First-principles data

HfSn2Te6 in C2/m was studied in r2SCAN+D3(BJ) (remark: doubtful), where its D(E) averaged from about 0.2 eV below to about 0.2 eV above E_F equals 0.417 states/eV per atom. orthorhombic Co₆NiPd in Pmm2 was studied in r2SCAN-L, where its D(E) averaged from about 0.2 eV below to about 0.2 eV above E_F equals 0.907 states/eV per atom, its spin polarization ratio near the Fermi energy equals -70.22 % and its maximum spin magnetic moment on a single atom equals 1.773 μ_B.